atomic C adsorbed on Si-terminated C49-TiSi2(021) (axes a < c < b)
functional: optB88-vdW//rev-vdW-DF2
remark: the same calculation in rev-vdW-DF2 missed its lab check
formation energy relative to CH4(g) and H2(g): 1.21 eV

substrate-free film of 2 cation layers cut parallel to (110) from crystalline TiO2 of the α-PbO2 structure type (Pbcn), indexed with a = 4.5 Å, b = 5.5 Å, c = 4.9 Å, no adsorbates
functional: HSE06 on r2SCAN+rVV10 geometries
remark: not checked against measurements
specific surface energy (mean of both faces): 0.84 J/m2
abs(E_vac(top face) − E_vac(bottom face)): 0.00 eV

α-Si3N4, interstitial Zn atom
functional: r2SCAN with HSE06 band edges
remark: a lower state may be missing; a further charge may be stable
highest stable defect charge state: 2 e

Ga–P bond cleavage in Ga(OH)2(H2O)-PH2 (a cluster model of GaP) by HF in aqueous solution, 4 additional explicit H₂O, etchant at 1 mol L⁻¹, path starting with binding of the new group at the metal center
functional: ωB97M-V/SMD//B3LYP-D4
remark: this method missed its lab check; in ωB97M-V/SMD it lies below a neighboring minimum, so is no barrier from that side; includes the metal's uptake of water; the metal may hold too few waters
ΔG(separated reactants → Ga-P cleavage TS3) at 25 °C: -21.9 kJ/mol

hydroxylated α-cristobalite SiO2(101) (4.9 single silanols/nm²) after adsorption of 4.9 HCl/nm², surface unit cell of 1.63 nm²
functional: rev-vdW-DF2//r2SCAN+rVV10
shift of the vacuum level from the unmodified surface, relative to the potential deep in the slab: 0.98 eV

the aqueous equilibrium [Au(H2O)2]⁺ + NO3⁻ ⇌ [Au(NO3)(H2O)] + H2O, ligand, in any protonation state: nitrate
functional: PBE0-D3(BJ)/SMD//B3LYP-D4 with 12 explicit outer waters
remark: the same calculation in ωB97M-V/SMD missed its lab check; the method's mean absolute error on like measurements is 2.2 log units
log K for binding at 25 °C: 0.0

gas-phase reaction Si(CH3)3(OC(CH3)(CHC(CH3)(O))) → Si(CH3)3(OC(CH2)(CHC(CH3)(O))) + H
functional: optB88-vdW//PBE0-D3(BJ)
remark: not checked against measurements
molar enthalpy of reaction at 298 K: 361.4 kJ/mol

CoSi2 (Fm-3m), free-standing 3.07 nm thick (111) film, 30 atomic layers, both faces Si-terminated and cut 0.77 Å above the next Co layer, with 8.2 F atoms/nm² adsorbed in an ordered layer on the top face
functional: RPBE on rescaled r2SCAN geometries
remark: this method missed its lab check on elements' work functions
work function Φ averaged over both faces: 5.73 eV

gas-phase negative ion formation via e⁻ + CH3CHF2 → CH3CHF⁻ + F, parent molecule: 1,1-difluoroethane
functional: PBE0-D3(BJ)//ωB97X-D3(BJ)
remark: not checked against measurements
thermodynamic threshold (T = 0 K): 5.15 eV

bare RuAl(110), surface Ru atom (bonded to 6 Al and 4 Ru, and to I of the adsorbate; level with the adsorbate-free surface's top heavy atom; one of 6 alike) beside reacted TiI4 (split into I3Ti (on Al and Ru) and I (on Al and Ru)), coverage 1.00 per nm²
functional: PBEsol ΔSCF on r2SCAN+rVV10 geometries
remark: its lab check passed, but had no case like this; other products may be lower
Ru 3d5/2 BE shift from the substrate signal: -0.10 eV

amorphous InGaZnO_x (In/Ga/Zn molar ratio 2/1/2), O vacancy (charge +1; the missing O was bonded to 2 In and 1 Ga; nearest metals In at 1.7 Å, In at 2.1 Å, Ga at 2.1 Å, Ga at 3.2 Å and Zn at 3.4 Å)
functional: r2SCAN
remark: not checked against measurements; a learned potential made the glass; it may ionize in a larger cell; this form is never the stable one in HSE06
In, Ga and H hyperfine-induced ESR width (SD of the full spectrum about its centre): 269.0 mT
standard deviation of the full EPR spectrum due to In, Ga and H hyperfine splittings excluding the largest-contributing nucleus: 82.2 mT
spin participation ratio (as a fraction of a cell of about 160 atoms): 0.065

InGaZnO4 (P2/m), Hf on In's site next to a vacancy of Ga, Ga and Zn ordered in rows, charge -2, on the In site with 6 O at 2.15 to 2.21 Å
functional: r2SCAN
remark: such values missed their lab check
initial-state O 1s BE shift vs. pristine bulk (one atom, 3.3 Å from defect center): -0.76 eV
initial-state O 1s BE shift vs. pristine bulk (one atom, 3.9 Å from defect center): -0.57 eV
initial-state O 1s BE shift vs. pristine bulk (one atom, 4.0 Å from defect center): -1.24 eV
initial-state O 1s BE shift vs. pristine bulk (one atom, 5.5 Å from defect center): -1.05 eV